Computed values

When Nb₉Ta₂ (C2/m) (+1.5% strain applied along the [001] axis) is calculated with r²SCAN, the distance from Nb to its farthest first-shell neighbor is 2.925 Å and the average transverse strain is -0.617 %. When NbGeO₄ (Cmmm) is calculated with r²SCAN, the distance from Nb to its farthest first-shell neighbor is 2.056 Å.